compound & space group & theory & result \\
\hline
Nb$_{3}$InBi & P4/nmm & r2SCAN+rVV10 & E$_{form}$ -0.07 eV atom⁻¹ \\
(NH$_{4}$)$_{2}$Rb$_{3}$Al$_{4}$TaF$_{22}$ & P1 & HSE06 & calculated band-gap energy 6.37 eV \\